Calculated properties

amorphous InGaZnO4 quenched at 270 K/ps, In atom (neighbours O at 2.13, 2.14, 2.14, 2.15, 2.39 and 2.57 Å; nearest metal Ga at 3.00 Å; 4.71 Å from the defect) at an O vacancy (charge +1; the missing O was bonded to 1 Ga and 2 Zn; nearest metals Ga at 1.6 Å, Zn at 2.0 Å, Zn at 2.4 Å, Ga at 2.7 Å and Ga at 2.7 Å)
functional: LAK on r2SCAN geometries
remark: a learned potential made the glass; this form is never the stable one in HSE06
s-orbital spin population in the atom's PAW sphere: 0.002 electrons
p spin population ρp inside the atom's PAW sphere: 0.001 electrons
on-site d spin population (PAW sphere): 0.000 electrons

α-cristobalite SiO2(101) with single silanols (one OH per surface Si) at 4.9 per nm², reaction O-HfBr3* + H2O → O-HfBr2(OH)* + HBr (co-reactant's ligand exchange; following O-H* + HfBr4 → O-HfBr3* + HBr; the grafted Hf is bonded to one O and one OH of the surface), 1.63 nm² cell
functional: r2SCAN+rVV10
product-state bond length of the newly formed Hf–O bond: 1.90 Å